Computed values

compound & space group & system & functional & remark & result \\
\hline
MgAg$_{3}$In$_{3}$ & - & thin (0001)-oriented layer, ~11 Å thick, indexed on the ordered crystal's axes, outermost In replaced by Zn & r2SCAN & - & average DOS within approximately ±0.2 eV of the Fermi level 0.418 states/eV per atom \\
Cu2InFeSe4 & I-42m & (100) surface, 8.5 Å film & r2SCAN & - & average DOS within approximately ±0.2 eV of the Fermi level 0.280 states/eV per atom; near-E$_{F}$ spin polarization 77.50 %; largest on-site spin moment 3.534 μ_B \\
tetragonal BaPdSn$_{3}$ (100) & I4mm & d$_{slab}$ = 9.8 Å & vdW-DF-cx & doubtful & average DOS within approximately ±0.2 eV of the Fermi level 0.452 states/eV per atom \\
rhombohedral MgIr$_{2}$Zn$_{6}$ (11$\bar{2}$0) & R$\bar{3}$m & d$_{slab}$ = 3.6 Å & r2SCAN & doubtful & average DOS within approximately ±0.2 eV of the Fermi level 0.399 states/eV per atom \\